Sc,P co-doped antipolar orthorhombic Pbca Hf0.5Zr0.5O2 with 6.25% Sc and 6.25% P on the cation sites, fully relaxed, single Hf14Zr14Sc2P2O64 SQS
functional: DFT-r2SCAN
remark: not checked against measurements
smallest pseudocubic lattice constant: 5.051 Å
intermediate pseudocubic lattice constant: 5.097 Å
longest edge of the pseudocubic cell: 5.222 Å

antipolar orthorhombic (Pbca) HfO2 with Nd on 6.25% of the cation sites and compensating vacancies on 1.56% of the O sites, clamped to the polar phase's (001) plane at -2% biaxial strain, in its own lowest orientation, one quasi-random Hf30Nd2O63 cell
functional: DFT-PBEsol
remark: not checked against measurements
smallest pseudocubic lattice constant: 4.940 Å
intermediate pseudocubic lattice constant: 5.149 Å
longest edge of the pseudocubic cell: 5.252 Å